* Ti8C5 (R-3m, #166): r²SCAN+rVV10//rev-vdW-DF2 (remark: not checked against measurements) enthalpy of formation at 298 K (harmonic approximation) -0.895 eV atom⁻¹
* NH3 adsorbed on GaN(0001) with 3/4 ML Cl (three Cl per four top Ga atoms), not dissociated, surface concentration 0.95E14 cm-2: r²SCAN+rVV10 (remark: distant slab atoms move, so it may depend on the cell's size; the slab has an unscreened polarization field; at best metastable, as a reacted form is lower in r2SCAN+rVV10) shortest interfacial N-Ga bond, adsorbate N to substrate Ga 1.98 Å, length of the shortest N-H···Cl H-bond, measured from the adsorbate H atom to the acceptor 2.22 Å, largest change in N-H bond length on adsorption 0.008 Å
* AsH(SiH3)⁺ (rearranged) + H + 2e⁻ channel in the electron ionization of gas-phase AsH2(SiH3): CCSD(T)//ωB97X-D3(BJ) (remark: not checked against measurements) thermodynamic threshold (T = 0 K) 11.19 eV
* (CH3)3CN on Mo(111), cell cross-section 1.55 nm^2: RPBE//rev-vdW-DF2 (remark: not checked against measurements) Ē_f per adsorbate (θ = 4.5 nm⁻², zero of energy: CH4(g), NH3(g), H2(g)) 4.50 eV
* amorphous silicon oxycarbide with 9% C and no H (modelled as Si42C10O64), reaction Si-C + HF → Si-F + H-C of one molecule with one Si-C bond, at one 1.89 Å bond picked as typical, with the attacked Si bonded to 2 O and 2 C, and the leaving C to 4 Si at angles of 84°, 103° and 112° to the bond: r²SCAN+rVV10 (remark: the glass is a bond-switching model) ΔE_ZPE (free gas + empty glass → pre-reactive complex) 0.09 eV, ZPE of the transition state minus that of the free gas and the empty glass -0.02 eV, change in zero-point energy on reaction (from the free molecule and the empty glass) 0.12 eV
* bare Ge(100), with buckled dimers (p(2×2)), reaction Ge2H6 → GeH2(GeH3)* + H*, 1.28 nm² cell: optB88-vdW//r²SCAN+rVV10 (remark: r2SCAN+rVV10 missed its lab check on barriers; a lower path may exist) Ea from the adsorbed state 0.54 eV, apparent barrier (transition state vs. separated reactants) -0.06 eV
* monoclinic HfO2(010) between W(110) electrodes, Hf atom (bonded to 7 O at 2.01 to 2.28 Å; 5.5 Å into the monoclinic HfO2(010) from the electrode's outer plane) in a stack: r2SCAN (remark: one small model of the interface) Bader charge on Hf in the ground state 2.72 e
* aqueous reaction with reactants CH3C(O)OOH and SiH2F(SiH3) and products CH3COOH and SiH2F(OSiH3), 1 mol dm⁻³ in pure water, undissociated forms, no explicit solvent: LC-ωPBE-D3(BJ)/SMD//B3LYP-D4 (remark: checked against only a few measurements) ΔG_rxn at 25 °C -528.2 kJ mol⁻¹